DFT results

Formula; System; Functional; Remark; Result
4-layer WSe2 with AbA BcB CbC BcB stacking; sites lettered from the bottom, anions in capitals; optB86b-vdW; not checked against measurements; "fixed lattice constant (a = a_monolayer) 3.297 Å; interlayer binding energy Eb per interface 25.20 meV Å⁻²; change in electrostatic potential from the bottom vacuum to the top vacuum -50.6 mV; vertical 2D polarization (up is positive) -0.448 pC/m"
a 5-layer stack of WS2 in AbA CaC BcB CbC BaB stacking; sites lettered from the bottom, anions in capitals; optB86b-vdW; not checked against measurements; "fixed lattice constant (a = a_monolayer) 3.168 Å; interlayer binding energy Eb per interface 25.17 meV Å⁻²; change in electrostatic potential from the bottom vacuum to the top vacuum 57.7 mV; vertical 2D polarization (up is positive) 0.511 pC/m"
stack of α-In2Se3 (fourfold side down), α-In2Se3 (fourfold side down) and α-In2Se3 (fourfold side up) (bottom to top) in AbBcA CaAbC BaCcB stacking; sites lettered from the bottom, anions in capitals; LDA; not checked against measurements; fixed lattice constant (a = a_monolayer) 3.982 Å
5-layer stack of BN in Ab Ca Ab Ba Ac stacking; sites lettered from the bottom, anions in capitals; rev-vdW-DF2; not checked against measurements; "fixed lattice constant (a = a_monolayer) 2.509 Å; interlayer binding energy Eb per interface 21.28 meV Å⁻²; change in electrostatic potential from the bottom vacuum to the top vacuum 143.1 mV; vertical 2D polarization (up is positive) 1.267 pC/m"
5-layer stack of H-MoTe2 in AbA CaC AbA CaC AbA stacking; sites lettered from the bottom, anions in capitals; optB86b-vdW; not checked against measurements; "fixed lattice constant (a = a_monolayer) 3.518 Å; interlayer binding energy Eb per interface 24.92 meV Å⁻²; change in electrostatic potential from the bottom vacuum to the top vacuum 0.0 mV; vertical 2D polarization (up is positive) 0.000 pC/m"
a 5-layer stack of MoS2 in AbA BaB AcA CaC AcA stacking; sites lettered from the bottom, anions in capitals; r²SCAN+rVV10; -; fixed lattice constant (a = a_monolayer) 3.171 Å